Q: What does HSE06@PBE give for Ga(In)[0] (site 1 of 3) in In₃Ga₄AlP₈ (indium gallium aluminum phosphide) in Pm (periodic cell with 32 atoms)?
A: The calculated widest band gap in the vicinity of the Fermi level is 1.794 eV and the calculated energy gap between occupied and unoccupied states is 1.794 eV.

Q: What does r2SCAN0 give for Ta(Mg) in ilmenite-type MgO₃Ti (1 out of 14)?
A: The calculated widest band gap in the vicinity of the Fermi level is 3.623 eV, the calculated energy gap between occupied and unoccupied states is 2.385 eV, the total spin moment ms of the cell is 3 μ_B and the highest spin moment of any atom is 0.682 μ_B.
When undoped MgO3Ti (geikielite, R-3) is measured, the band gap is 3.7 eV.